{"compound": "LaRu2B2", "space_group": "Fddd", "method": "r2SCAN meta-GGA", "DOS near EF (about ±0.2 eV) [states/eV per atom]": 0.402}
{"compound": "Ba₈ZnGa₂ intermetallic", "space_group": "C2/m, No. 12", "system": "(110)-oriented surface, 5.5-Å-thick slab", "method": "HSE06 hybrid DFT", "DOS near EF (about ±0.2 eV) [states/eV per atom]": 0.779}
{"compound": "ordered AlP₀.₅As₀.₅ (112̄0) surface", "space_group": "R3̄m, No. 166", "system": "5.4-Å-thick slab", "method": "HSE06 hybrid DFT", "DOS near EF (about ±0.2 eV) [states/eV per atom]": 0.204}
{"compound": "zirconium niobium antimonide ZrNbSb", "space_group": "Pnma, No. 62", "system": "(100)-oriented surface, 3.7-Å-thick slab", "method": "r²SCAN+SOC", "remark": "doubtful", "DOS near EF (about ±0.2 eV) [states/eV per atom]": 0.829}
{"compound": "MgScCu₂Ga₂ intermetallic", "space_group": "P3̄m1, No. 164", "system": "(112̄0)-oriented surface, 6.4-Å-thick slab", "method": "HISS+SOC", "DOS near EF (about ±0.2 eV) [states/eV per atom]": 0.431}
{"compound": "WRuNi₂ intermetallic", "space_group": "I4/mmm, No. 139", "system": "(100)-oriented surface, 3.6-Å-thick slab", "method": "r2SCAN meta-GGA", "DOS near EF (about ±0.2 eV) [states/eV per atom]": 0.820}
{"compound": "TaHfS₂Se₂", "space_group": "C2/m, No. 12", "system": "atomically thin sheet, 2 monolayers", "method": "DFT-LDA", "DOS near EF (about ±0.2 eV) [states/eV per atom]": 0.399}
{"compound": "MnFe4Ni5", "space_group": "P4/m", "system": "(110) surface, 11.7 Å film", "method": "HSE06 hybrid DFT", "DOS near EF (about ±0.2 eV) [states/eV per atom]": 0.311, "spin polarization around the Fermi energy [%]": -28.55, "maximum local spin moment [μ_B]": 3.939}
{"compound": "CrRh₃ intermetallic", "space_group": "Pm3̄m, No. 221", "system": "(111)-oriented surface, 4.3-Å-thick slab", "method": "r2SCAN meta-GGA", "remark": "doubtful", "DOS near EF (about ±0.2 eV) [states/eV per atom]": 1.190, "spin polarization around the Fermi energy [%]": 48.98, "maximum local spin moment [μ_B]": 3.259}
{"compound": "Y₄PtZn₂Al intermetallic", "space_group": "R3̄m, No. 166", "system": "(112̄0)-oriented surface, 12.4-Å-thick slab", "method": "r²SCAN+SOC", "DOS near EF (about ±0.2 eV) [states/eV per atom]": 0.623}
{"compound": "BiAuPtBaSb (010) surface", "space_group": "P2₁/m, No. 11", "system": "9.6-Å-thick slab", "method": "DFT (PBEsol)", "DOS near EF (about ±0.2 eV) [states/eV per atom]": 0.439}
{"compound": "zirconium tantalum nitride Zr₃TaN₂", "space_group": "Cmcm, No. 63", "system": "(100)-oriented surface, 11.4-Å-thick slab", "method": "DFT (PBEsol)", "DOS near EF (about ±0.2 eV) [states/eV per atom]": 0.730}